Crystal	Space group	Functional	Remark	Result
monoclinic CeYNp$_{2}$O$_{6}$	Pm, #6	DFT-r2SCAN	-	largest atomic magnetic moment 3.28 μB; saturation magnetisation μ_0M_s 0.70 T; min(E$_{non}$-FM) − E$_{FM}$ 1 meV per magnetic atom
cubic Eu$_{3}$BiN	Pm$\bar{3}$m, #221	r2SCAN+rVV10	-	largest atomic magnetic moment 6.66 μB; saturation magnetisation μ_0M_s 1.93 T; Fermi-level spin polarization magnitude 97 %; min(E$_{non}$-FM) − E$_{FM}$ 47 meV per magnetic atom
orthorhombic Cs$_{2}$AuIn	Cmcm, #63	DFT-r2SCAN	the magnetic order is undecided	largest atomic magnetic moment 0.05 μB; saturation magnetisation μ_0M_s 0.03 T; Fermi-level spin polarization magnitude 5 %; min(E$_{non}$-FM) − E$_{FM}$ 2.5 meV per magnetic atom
CuMg4O5	C2/m	r2SCAN+rVV10	-	largest atomic magnetic moment 0.60 μB; saturation magnetisation μ_0M_s 0.00 T; min(E$_{non}$-FM) − E$_{FM}$ -102 meV per magnetic atom